First-principles data

C5 Cr1 Sn4 [P3m1, No. 156] was studied in HSE06, where its magnetic moment per atom equals 0.2 μB/atom.
Ti4MoCu3 [P4/mmm] was studied in r²SCAN, where its magnetic moment per atom equals 0.3 μB/atom.
Within HSE12, K2PuCl6 [C2/m] is found to have a magnetic moment per atom of 0.4 μB/atom.
Within HSE06, Cd1 Ni1 Pt4 [P4/mmm, No. 123] (remark: doubtful) is found to have a magnetic moment per atom of 0.3 μB/atom.
Au2 Mn1 Pd9 [P4/mmm, No. 123] was studied in vdW-DF-cx, where its magnetic moment per atom equals 0.4 μB/atom.
Within r²SCAN, Fe1 Hf2 N1 [P6_3/mmc, No. 194] (in the Hf2GaN lattice) is found to have a magnetic moment per atom of 0.3 μB/atom.
Co2 Cu1 O5 Sr2 [Amm2, No. 38] was studied in optPBE-vdW, where its magnetic moment per atom equals 0.4 μB/atom.
Co7 In1 [Fm-3m, No. 225] (at 2.5 gigapascals) was studied in MN15-L, where its magnetic moment per atom equals 1.6 μB/atom.
C5 Cr1 Si3 Ta1 [P3m1, No. 156] was studied in PBEsol, where its magnetic moment per atom equals 0.2 μB/atom.
Ba1 Gd1 I1 O6 [P312, No. 149] was studied in PBEsol, where its magnetic moment per atom equals 0.8 μB/atom.
Ce1 In2 [Cmmm, No. 65] was studied in PBEsol+D3(BJ), where its magnetic moment per atom equals 0.0 μB/atom.
Within r²SCAN, UFeGa5 [P4/mmm] (+3% uniaxial strain along [110]) (remark: doubtful: the run may have ended in a false, metastable or unconverged electronic or spin state) is found to have a magnetic moment per atom of 0.2 μB/atom.
Within r²SCAN, Al5 Fe1 V2 [Cmmm, No. 65] (at 5 gigapascals) is found to have a magnetic moment per atom of 0.6 μB/atom.
Within SCAN, copper metavanadate [P-1, No. 2] (uniaxially strained by +2% along [001]) is found to have a magnetic moment per atom of 0.1 μB/atom.
Tl4MnHfF12 [R-3m] (at 6 GPa) was studied in LAK, where its magnetic moment per atom equals 0.2 μB/atom.
Bi1 N2 U2 [I4/mmm, No. 139] (+1.6% (001) biaxial strain) was studied in r²SCAN, where its magnetic moment per atom equals 0.6 μB/atom.